Calculated properties

r2SCAN+rVV10 on rescaled r2SCAN geometries run on Ni3Al (space group Pm-3m), F trapped at a vacancy of Ni, F next to 1 Al and 2 Ni (remark: not checked against measurements; run without spin, though r2SCAN would give the crystal moments) finished: ZPE-uncorrected E_bind(F_i–vacancy) with attraction taken as positive = 2.50 eV, energy released when the vacancy captures an interstitial F atom (positive if exothermic, with r²SCAN zero-point correction) = 2.54 eV
r2SCAN meta-GGA run on Pd2Si (space group P-62m, #189), one F atom captured by the Pd monovacancy, energetically most favorable Pd site, F adjacent to 1 Si (remark: not checked against measurements) finished: ZPE-uncorrected E_bind(F_i–vacancy) with attraction taken as positive = 0.90 eV, vacancy trapping energy of interstitial fluorine with zero-point correction (positive when trapping is favorable) = 0.90 eV
RPBE on rescaled r2SCAN geometries run on TaN (space group P-6m2, #187), one F atom captured by the Ta monovacancy, 2 Ta and 4 N around the fluorine atom (remark: not checked against measurements) finished: ZPE-uncorrected E_bind(F_i–vacancy) with attraction taken as positive = 3.41 eV, energy released when the vacancy captures an interstitial F atom (positive if exothermic, with r²SCAN zero-point correction) = 3.43 eV
r2SCAN+rVV10 on rescaled r2SCAN geometries run on Ni3Si (space group Pm-3m, #221), one F atom captured by the Si monovacancy, fluorine with 12 Ni in its first coordination shell (remark: not checked against measurements) finished: ZPE-uncorrected E_bind(F_i–vacancy) with attraction taken as positive = 3.03 eV
r2SCAN+rVV10 on rescaled r2SCAN geometries run on TiN (space group Fm-3m, #225), one F atom captured by the Ti monovacancy, 3 Ti and 4 N around the fluorine atom (remark: not checked against measurements) finished: ZPE-uncorrected E_bind(F_i–vacancy) with attraction taken as positive = 2.02 eV, energy released when the vacancy captures an interstitial F atom (positive if exothermic, with r²SCAN zero-point correction) = 2.04 eV
PBEsol on rescaled r2SCAN geometries run on Cu (space group Fm-3m, #225), F–vacancy complex, fluorine with 12 Cu in its first coordination shell (remark: not checked against measurements) finished: ZPE-uncorrected E_bind(F_i–vacancy) with attraction taken as positive = 2.25 eV
r2SCAN meta-GGA run on TiAl3 (space group I4/mmm, #139), one F atom captured by the Al monovacancy, most stable Al vacancy site, F with 2 Ti and 2 Al neighbors (remark: not checked against measurements) finished: ZPE-uncorrected E_bind(F_i–vacancy) with attraction taken as positive = 1.79 eV, vacancy trapping energy of interstitial fluorine with zero-point correction (positive when trapping is favorable) = 1.81 eV
RPBE on rescaled r2SCAN geometries run on CoSi (space group P2_13, #198), one F atom captured by the Si monovacancy, 6 Co and 3 Si around the fluorine atom (remark: not checked against measurements) finished: ZPE-uncorrected E_bind(F_i–vacancy) with attraction taken as positive = 3.15 eV, energy released when the vacancy captures an interstitial F atom (positive if exothermic, with r²SCAN zero-point correction) = 3.18 eV
r2SCAN meta-GGA run on Ti2N (space group P4_2/mnm, #136), one F atom captured by the N monovacancy, fluorine with 6 Ti in its first coordination shell (remark: not checked against measurements) finished: ZPE-uncorrected E_bind(F_i–vacancy) with attraction taken as positive = 0.73 eV, vacancy trapping energy of interstitial fluorine with zero-point correction (positive when trapping is favorable) = 0.72 eV
r2SCAN meta-GGA run on Ta2N (space group P-31m, #162), one F atom captured by the Ta monovacancy, 3 Ta and 3 N around the fluorine atom (remark: not checked against measurements) finished: ZPE-uncorrected E_bind(F_i–vacancy) with attraction taken as positive = 2.51 eV, vacancy trapping energy of interstitial fluorine with zero-point correction (positive when trapping is favorable) = 2.54 eV